Co3Ni4Zn (I4/mmm) | r2SCAN | theoretical density: 9.04 g/cm³ | ΔE vs. competing phases: 61 meV per atom | cohesive energy of the solid: 4.28 eV atom⁻¹ | Fermi-level density of states: 0.59 per eV per atom
KNaPbCd3O6 (P3112) | r2SCAN | theoretical density: 7.08 g/cm³ | ΔE vs. competing phases: 35 meV per atom | cohesive energy of the solid: 3.41 eV atom⁻¹
CoNi3Be4 (Im-3m) | r2SCAN+rVV10 | theoretical density: 6.60 g/cm³ | ΔE vs. competing phases: -7 meV per atom | cohesive energy of the solid: 4.83 eV atom⁻¹ | Fermi-level density of states: 0.14 per eV per atom
Ba2TiNb2WO12 (P1) | r2SCAN+rVV10 | theoretical density: 6.03 g/cm³ | ΔE vs. competing phases: 25 meV per atom | cohesive energy of the solid: 6.71 eV atom⁻¹
PmMgGe (I4/mmm) | r2SCAN | theoretical density: 5.70 g/cm³ | ΔE vs. competing phases: -20 meV per atom | Fermi-level density of states: 0.42 per eV per atom
Ta4C3SCl (R3m) | r2SCAN | theoretical density: 10.97 g/cm³ | ΔE vs. competing phases: 41 meV per atom | cohesive energy of the solid: 7.44 eV atom⁻¹ | Fermi-level density of states: 0.24 per eV per atom
CaFeTi2O6 (P42/nmc) | r2SCAN+U | theoretical density: 4.49 g/cm³ | ΔE vs. competing phases: 11 meV per atom
Ti2CN (P4/mmm) | r2SCAN | theoretical density: 5.17 g/cm³ | ΔE vs. competing phases: 6 meV per atom | cohesive energy of the solid: 6.94 eV atom⁻¹ | Fermi-level density of states: 0.31 per eV per atom